Simulation summary

magnesium cadmium antimonide (MgCdSb<sub>4</sub>) (space group C222<sub>1</sub>) | r2SCAN's bands fitted to HSE06's (with spin-orbit coupling) | band gap used in the calculation (HSE06 with spin-orbit coupling): 0.37 eV
Sn<sub>2</sub>Be<sub>2</sub>As<sub>3</sub>P (space group C2) | r2SCAN's bands fitted to HSE06's (with spin-orbit coupling) | band gap used in the calculation (HSE06 with spin-orbit coupling): 1.26 eV
rutile titanium dioxide, temperature: 900, bands: hse06, carriers: holes, doping: 19 | r2SCAN's bands fitted to HSE06's (with spin-orbit coupling) | band gap used in the calculation (HSE06 with spin-orbit coupling): 3.39 eV
orthorhombic dicalcium stannide, temperature: 600, bands: hse06, carriers: electrons, doping: 19 | r2SCAN's bands fitted to HSE06's (with spin-orbit coupling) | band gap used in the calculation (HSE06 with spin-orbit coupling): 0.37 eV
GaGeO<sub>2</sub>N (space group C2/m), temperature: 300, bands: hse06, carriers: electrons, doping: 19 | r2SCAN's bands fitted to HSE06's (with spin-orbit coupling) | band gap used in the calculation (HSE06 with spin-orbit coupling): 3.73 eV
cesium indium arsenide (Cs<sub>3</sub>In<sub>13</sub>As<sub>10</sub>) (space group R3m), temperature: 600, bands: hse06, carriers: holes, doping: 19 | r2SCAN's bands fitted to HSE06's (with spin-orbit coupling) | band gap used in the calculation (HSE06 with spin-orbit coupling): 0.61 eV
barium cerium arsenide (BaCeAs<sub>2</sub>) (space group Fd-3m), temperature: 600, bands: hse06, carriers: holes, doping: 19 | r2SCAN's bands fitted to HSE06's (with spin-orbit coupling) | band gap used in the calculation (HSE06 with spin-orbit coupling): 0.94 eV
BaHfTe3 (space group Pnma), temperature: 600, bands: hse06, carriers: electrons, doping: 19 | r2SCAN's bands fitted to HSE06's (with spin-orbit coupling) | band gap used in the calculation (HSE06 with spin-orbit coupling): 0.48 eV
gallium phosphide (space group Pnnm), temperature: 300, bands: hse06, carriers: holes, doping: 19 | r2SCAN's bands fitted to HSE06's (with spin-orbit coupling) | band gap used in the calculation (HSE06 with spin-orbit coupling): 2.13 eV
CuAgSiTe<sub>3</sub> (space group Cc), temperature: 300, bands: hse06, carriers: holes, doping: 19 | r2SCAN's bands fitted to HSE06's (with spin-orbit coupling) | band gap used in the calculation (HSE06 with spin-orbit coupling): 0.81 eV
mercury zinc tin telluride (HgZnSnTe<sub>4</sub>) (space group P-42<sub>1</sub>m), temperature: 600, bands: hse06, carriers: electrons, doping: 19 | r2SCAN's bands fitted to HSE06's (with spin-orbit coupling) | band gap used in the calculation (HSE06 with spin-orbit coupling): 0.85 eV
Sn<sub>2</sub>Be<sub>2</sub>AsP<sub>3</sub> (space group C2) | r2SCAN's bands fitted to HSE06's (with spin-orbit coupling) | band gap used in the calculation (HSE06 with spin-orbit coupling): 1.45 eV
AuAlSi2As4 (space group I-4), temperature: 600, bands: hse06, carriers: electrons, doping: 19 | r2SCAN's bands fitted to HSE06's (with spin-orbit coupling) | band gap used in the calculation (HSE06 with spin-orbit coupling): 1.14 eV
lead tin telluride (PbSnTe<sub>2</sub>) (space group R-3m) | r2SCAN's bands fitted to HSE06's (with spin-orbit coupling) | band gap used in the calculation (HSE06 with spin-orbit coupling): 0.06 eV
In2SeS2 (space group I41md) | r2SCAN's bands fitted to HSE06's (with spin-orbit coupling) | band gap used in the calculation (HSE06 with spin-orbit coupling): 2.64 eV
gallium aluminum oxide (GaAlO<sub>3</sub>) (space group R-3), temperature: 300, bands: hse06, carriers: electrons, doping: 19 | r2SCAN's bands fitted to HSE06's (with spin-orbit coupling) | band gap used in the calculation (HSE06 with spin-orbit coupling): 6.04 eV